DFT results

Cr6W7 (10-11) (R-3m), 8.2 Å slab by MACE-MPA-0 (machine-learned potential) => surface energy per unit area 2.97 J/m²
AlAuNb (11-20) (P-6m2), 13.1 Å slab by r2SCAN => surface energy per unit area 1.76 J/m²